interstitial B at the (211) twin boundary in C11b MoSi2, one impurity atom per 0.85 nm²; r2SCAN (remark: not checked against measurements); energy of the solute at its most stable segregation site minus that at an interstitial site in bulk MoSi2: -1.22 eV